formula & space group & system & theory & remark & result \\
\hline
Rb2SnF6 & P-3 & +3.6% shear strain between [0001] and [1-100] & DFT-LDA & doubtful & hole mass (harmonic mean over directions) 5.944 m_e \\
Zn₃S₂Se & No. 156 & under biaxial strain of -1.2% in the (112̄0) plane & DFT (PBE) & - & hole mass (harmonic mean over directions) 0.334 m_e; energy relative to the unstrained cell 2.652 meV/atom; mean in-plane stress, positive in tension -1.534 GPa \\
Al₂GaInSb₄ & No. 25 & under 4 GPa & DFT (PBE) & - & hole mass (harmonic mean over directions) 0.135 m_e \\
GeSi5 & Pmma & -1.6% uniaxial strain along [010] & GLLB-SC & - & hole mass (harmonic mean over directions) 0.218 m_e \\
SnGeSi₂O₈ & No. 143 & under 8 GPa & r2SCAN meta-GGA & doubtful & hole mass (harmonic mean over directions) 1.075 m_e \\
CuPt-ordered GaInP₂ & - & uniaxial ε_[0001] = +1.5%, ε_⊥ = 0 & DFT (PBEsol) & - & hole mass (harmonic mean over directions) 0.147 m_e; energy relative to the unstrained cell 2.190 meV/atom; uniaxial stress, positive in tension 2.177 GPa \\
Li8HfO6 & R-3 & at 2.5 GPa & DFT (PBEsol) & - & hole mass (harmonic mean over directions) 1.265 m_e \\
Al2SeS & P-6m2 & - & PBE+D3(BJ) & - & hole mass (harmonic mean over directions) 0.514 m_e; shear modulus (Hill average) 19.51 GPa; Young's modulus (Hill average) 48.93 GPa; elastic constant C11 101.9 GPa; elastic constant C12 27.26 GPa \\
AuKTe₅ & No. 72 & - & DFT (PBE) & - & hole mass (harmonic mean over directions) 0.380 m_e \\
Al2PAs & P3m1 & - & DFT (PBEsol) & - & hole mass (harmonic mean over directions) 0.349 m_e \\
AlIn₂P₃ & No. 156 & uniaxial ε_[0001] = +1.6%, ε_⊥ = 0 & DFT (PBE) & - & hole mass (harmonic mean over directions) 0.189 m_e; energy relative to the unstrained cell 2.270 meV/atom; uniaxial stress, positive in tension 2.057 GPa \\
1T-SnS₂ & - & (0001) in-plane biaxial strain of +1.6%, no out-of-plane cell relaxation & PBEsol+D3 & - & hole mass (harmonic mean over directions) 0.429 m_e; energy relative to the unstrained cell 5.509 meV/atom; mean in-plane stress, positive in tension 2.547 GPa \\